Simulation summary

compound; system; theory; result
post-reaction complex of the silylation RhCl₃ + SiHCl₃ → Rh(SiCl₃)Cl₂ + HCl in the gas phase; singlet state; ωB97X-D3(BJ); "scissile Rh–Cl bond distance 2.44 angstrom; MBO of the Rh–Cl bond that breaks in the reaction 0.50; scissile H–Si bond distance 3.65 angstrom; MBO of the H–Si bond that breaks in the reaction 0.00; Rh-Si bond distance (bond that forms during the reaction) 2.21 angstrom; bond order (Mayer) of the Rh–Si bond formed on going from reactants to products 1.07"
reactant complex of the gas-phase ligand exchange RhCl3 + Si(CH3)3(N(CH3)2) → Rh(N(CH3)2)Cl2 + SiCl(CH3)3; singlet state; ωB97X-D3(BJ); "scissile Rh–Cl bond distance 2.31 angstrom; MBO of the Rh–Cl bond that breaks in the reaction 0.87; scissile Si–N bond distance 1.83 angstrom; MBO of the Si–N bond that breaks in the reaction 0.77; Rh-N bond distance (bond that forms during the reaction) 2.01 angstrom; bond order (Mayer) of the Rh–N bond formed on going from reactants to products 0.71"